First-principles data

| Formula | Symmetry | Theory | Remark | Result | expt. |
|---|---|---|---|---|---|
| ordered In₀.₅Al₀.₂₅Ga₀.₂₅S | Cm, No. 8 | r2SCAN | - | theoretical density 3.930 g/cm3; nearest-neighbor distance averaged over all atoms 2.397 Å; lattice parameter a 10.99 Å; cell length b 6.876 Å; lattice parameter c 6.108 Å; β angle of the conventional unit cell 123.6 degrees | - |
| Mo₅TaV₂ | I4/mmm, No. 139 | r2SCAN | - | theoretical density 10.38 g/cm3; nearest-neighbor distance averaged over all atoms 2.686 Å; lattice parameter a 4.422 Å; lattice parameter c 12.47 Å; ⟨d⟩ from the V site to its 8 NNs 2.679 Å | - |
| ordered Na₀.₅Li₁.₅O | P4̄m2, No. 115 | PBEsol | - | theoretical density 2.164 g/cm3; nearest-neighbor distance averaged over all atoms 2.092 Å; lattice parameter a 3.451 Å; lattice parameter c 4.884 Å; ⟨d⟩ from the O site to its 8 NNs 2.116 Å | - |
| Nb2Ni4Al3Ge3 | I4/mmm | r2SCAN | - | theoretical density 7.421 g/cm3; nearest-neighbor distance averaged over all atoms 2.545 Å; lattice parameter a 4.035 Å; lattice parameter c 19.77 Å; ⟨d⟩ from the Nb site to its 12 NNs 2.860 Å | - |
| C₆Mo₃NbTa₂ | P3̄m1, No. 164 | r2SCAN | - | theoretical density 10.48 g/cm3; nearest-neighbor distance averaged over all atoms 2.203 Å; lattice parameter a 3.127 Å; lattice parameter c 15.24 Å; ⟨d⟩ from the Mo site to its 6 NNs 2.206 Å | - |
| ordered Mg₀.₂₅Cd₀.₂₅Hg₀.₅Se | Cm, No. 8 | r2SCAN | - | theoretical density 6.214 g/cm3; nearest-neighbor distance averaged over all atoms 2.624 Å; lattice parameter a 14.28 Å; cell length b 4.335 Å; lattice parameter c 7.490 Å; β angle of the conventional unit cell 100.2 degrees | - |
| Mg₃Ni₂Pd₄Sb₃ | Imm2, No. 44 | r2SCAN | - | theoretical density 8.357 g/cm3; nearest-neighbor distance averaged over all atoms 2.718 Å; lattice parameter a 4.508 Å; cell length b 13.49 Å; lattice parameter c 6.413 Å; mean Pd–neighbor distance (8 nearest neighbors) 2.777 Å | - |
| Cd₃Pb₂STe₄ | R3m, No. 160 | r2SCAN | - | theoretical density 5.795 g/cm3; nearest-neighbor distance averaged over all atoms 2.843 Å; lattice parameter a 4.512 Å; lattice parameter c 63.09 Å; ⟨d⟩ from the Pb site to its 4 NNs 3.117 Å | - |
| CIr₂N₃Pt₂Sr₄ | Fmmm, No. 69 | r2SCAN | - | theoretical density 8.610 g/cm3; nearest-neighbor distance averaged over all atoms 2.163 Å; lattice parameter a 7.518 Å; cell length b 7.659 Å; lattice parameter c 15.80 Å; mean N–neighbor distance (2 nearest neighbors) 1.906 Å | - |
| C₂Mo₂V | R3̄m, No. 166 | r2SCAN | - | theoretical density 8.038 g/cm3; nearest-neighbor distance averaged over all atoms 2.095 Å; lattice parameter a 2.971 Å; lattice parameter c 21.64 Å; ⟨d⟩ from the Mo site to its 3 NNs 2.095 Å | - |
| ordered In₀.₄Ga₀.₆Sb₀.₄As₀.₆ | Imm2, No. 44 | r2SCAN | - | theoretical density 5.491 g/cm3; nearest-neighbor distance averaged over all atoms 2.562 Å; lattice parameter a 4.244 Å; cell length b 4.273 Å; lattice parameter c 30.25 Å; ⟨d⟩ from the Sb site to its 4 NNs 2.703 Å | - |
| TiCrSi4C6 | Pmm2 | r2SCAN | - | theoretical density 3.596 g/cm3; nearest-neighbor distance averaged over all atoms 1.905 Å; lattice parameter a 3.124 Å; cell length b 3.126 Å; lattice parameter c 13.45 Å; ⟨d⟩ from the Cr site to its 4 NNs 1.934 Å | - |
| TiHfGa6 | P4/mmm | r2SCAN | - | theoretical density 8.311 g/cm3; nearest-neighbor distance averaged over all atoms 2.801 Å; lattice parameter a 4.008 Å; lattice parameter c 8.020 Å; ⟨d⟩ from the Ti site to its 12 NNs 2.805 Å | - |
| Ag₂BaMgPd₂ | P3̄m1, No. 164 | r2SCAN | - | theoretical density 7.124 g/cm3; nearest-neighbor distance averaged over all atoms 2.857 Å; lattice parameter a 4.596 Å; lattice parameter c 7.521 Å; ⟨d⟩ from the Ag site to its 7 NNs 2.811 Å | - |
| F₆PbW | R3̄, No. 148 | PBEsol | - | theoretical density 5.889 g/cm3; nearest-neighbor distance averaged over all atoms 2.020 Å; lattice parameter a 5.512 Å; lattice parameter c 16.24 Å; ⟨d⟩ from the W site to its 6 NNs 1.955 Å | - |
| Ag₂CdSnTe₄ | I4̄2m, No. 121 | r2SCAN | - | theoretical density 5.851 g/cm3; nearest-neighbor distance averaged over all atoms 2.792 Å; lattice parameter a 6.458 Å; lattice parameter c 13.03 Å; ⟨d⟩ from the Sn site to its 4 NNs 2.795 Å | - |
| Ag₂AlCl₆Na | R3, No. 146 | r2SCAN | - | theoretical density 3.549 g/cm3; nearest-neighbor distance averaged over all atoms 2.434 Å; lattice parameter a 6.672 Å; lattice parameter c 17.42 Å; ⟨d⟩ from the Al site to its 6 NNs 2.340 Å | - |
| CdO₃Sr₂ | Immm, No. 71 | r2SCAN | - | theoretical density 5.928 g/cm3; nearest-neighbor distance averaged over all atoms 2.444 Å; lattice parameter a 3.536 Å; cell length b 5.059 Å; lattice parameter c 10.51 Å; ⟨d⟩ from the Sr site to its 6 NNs 2.528 Å | - |
| CoFe | R3̄m, No. 166 | PBEsol | - | theoretical density 8.680 g/cm3; nearest-neighbor distance averaged over all atoms 2.425 Å; mean Co–neighbor distance (12 nearest neighbors) 2.550 Å | CoFe (phase not stated): density 8.3 g/cm³ (Permendur, nominal 50% Co) |
| Al2S3 | I41md | r2SCAN | - | theoretical density 2.074 g/cm3; lattice parameter a 6.741 Å | Al2S3 (γ, ordered-vacancy wurtzite type, trigonal): density 2.36 g/cm³ |
| Al₃Au₅PdZr₃ | Imm2, No. 44 | r2SCAN | - | theoretical density 11.23 g/cm3; nearest-neighbor distance averaged over all atoms 2.769 Å; lattice parameter a 4.624 Å; cell length b 14.03 Å; lattice parameter c 6.594 Å; mean Au–neighbor distance (8 nearest neighbors) 2.853 Å | - |
| LaO₃Sc | R3c, No. 161 | r2SCAN | - | theoretical density 5.772 g/cm3; nearest-neighbor distance averaged over all atoms 2.138 Å; lattice parameter a 5.761 Å; lattice parameter c 13.92 Å; ⟨d⟩ from the La site to its 6 NNs 2.553 Å | LaO3Sc (perovskite, Pnma): density 5.786 g/cm³ (from unit-cell volume) |
| Cl₂INa | P6₃/mmc, No. 194 | r2SCAN | - | theoretical density 2.856 g/cm3; nearest-neighbor distance averaged over all atoms 2.643 Å; lattice parameter a 4.361 Å; lattice parameter c 15.59 Å; ⟨d⟩ from the Na site to its 6 NNs 2.843 Å | - |
| ordered PdIn₀.₅Al₀.₅ | P6₃/mmc, No. 194 | r2SCAN | - | theoretical density 8.737 g/cm3; nearest-neighbor distance averaged over all atoms 2.628 Å; lattice parameter a 4.245 Å; lattice parameter c 8.637 Å; shortest Pd nearest-neighbor distance 2.558 Å | - |
| Sr2ZnSi | Amm2 | r2SCAN | - | theoretical density 3.753 g/cm3; nearest-neighbor distance averaged over all atoms 2.910 Å; lattice parameter a 4.333 Å; cell length b 4.659 Å; lattice parameter c 11.78 Å; ⟨d⟩ from the Zn site to its 2 NNs 2.534 Å | - |
| MnSnZn | P4/nmm, No. 129 | r2SCAN | not the ground state | theoretical density 7.230 g/cm3; nearest-neighbor distance averaged over all atoms 2.699 Å; lattice parameter a 4.169 Å; lattice parameter c 6.316 Å; ⟨d⟩ from the Sn site to its 9 NNs 2.868 Å | - |
| NbO | R3̄m, No. 166 | r2SCAN | - | theoretical density 8.323 g/cm3; nearest-neighbor distance averaged over all atoms 2.269 Å; lattice parameter a 2.815 Å; lattice parameter c 9.498 Å; ⟨d⟩ from the Nb site to its 6 NNs 2.269 Å | NbO (cubic, Pm-3m): density 7.3 g/cm³ (theoretical density) |
| InTi₃ | Pmmn, No. 59 | r2SCAN | - | theoretical density 5.954 g/cm3; nearest-neighbor distance averaged over all atoms 2.835 Å; lattice parameter a 4.785 Å; cell length b 5.708 Å; lattice parameter c 5.277 Å; shortest In nearest-neighbor distance 2.854 Å | - |
| BiCu₂LaO₂Te₂ | P4mm, No. 99 | HSE06 | - | theoretical density 7.893 g/cm3; nearest-neighbor distance averaged over all atoms 2.509 Å; lattice parameter a 4.108 Å; lattice parameter c 9.501 Å; ⟨d⟩ from the Bi site to its 4 NNs 2.348 Å | - |
| MgRhCuSn | F-43m | r2SCAN | - | theoretical density 8.187 g/cm3; nearest-neighbor distance averaged over all atoms 2.732 Å; lattice parameter a 6.309 Å; ⟨d⟩ from the Rh site to its 8 NNs 2.732 Å | - |
| MoN₆Ta₅ | P6̄2m, No. 189 | r2SCAN | - | theoretical density 14.09 g/cm3; nearest-neighbor distance averaged over all atoms 2.211 Å; lattice parameter a 5.074 Å; lattice parameter c 5.734 Å; ⟨d⟩ from the Ta site to its 6 NNs 2.216 Å | - |
| ordered Hf₀.₇₅Zr₀.₂₅VSn | Amm2, No. 38 | r2SCAN | - | theoretical density 9.377 g/cm3; nearest-neighbor distance averaged over all atoms 2.784 Å; lattice parameter a 5.556 Å; cell length b 5.556 Å; lattice parameter c 14.98 Å; mean Hf–neighbor distance (5 nearest neighbors) 2.873 Å | - |